* La6RhCo2 (P-31m): r²SCAN formation energy from the elements -0.17 eV atom⁻¹